DFT results

- LiSrGe2 (space group Pnma): DFT-r2SCAN maximum ρλ over the transport axes 117 ×10⁻¹⁶ Ω m²
- In3Te (space group P63/mmc): r2SCAN+rVV10 maximum ρλ over the transport axes 19.7 ×10⁻¹⁶ Ω m²
- Cu3Ag (space group P-1): DFT-r2SCAN maximum ρλ over the transport axes 8.66 ×10⁻¹⁶ Ω m²
- MnNbB4 (space group P6/mmm): DFT-r2SCAN maximum ρλ over the transport axes 10.7 ×10⁻¹⁶ Ω m², transport spin polarization -33 %
- ordered Mg7Hf0.5Zr0.5 (space group Pm): DFT-r2SCAN maximum ρλ over the transport axes 22.8 ×10⁻¹⁶ Ω m²
- Ir5NiZr6 (space group Immm): DFT-r2SCAN maximum ρλ over the transport axes 19.2 ×10⁻¹⁶ Ω m²
- Sn4Ga2Ba3 (space group C2/m): DFT-r2SCAN maximum ρλ over the transport axes 152 ×10⁻¹⁶ Ω m²
- TiHfSc (space group Cmcm): DFT-r2SCAN maximum ρλ over the transport axes 24.6 ×10⁻¹⁶ Ω m²